When intermetallic VPb (space group P213, cubic) is calculated with PET-OMat-S (machine-learned potential) (remark: doubtful: the cell is unstable against strain in DFT), the elastic stiffness c11 is 49.64 GPa, the elastic stiffness c12 is 25.94 GPa and the elastic stiffness c44 is -568.7 GPa.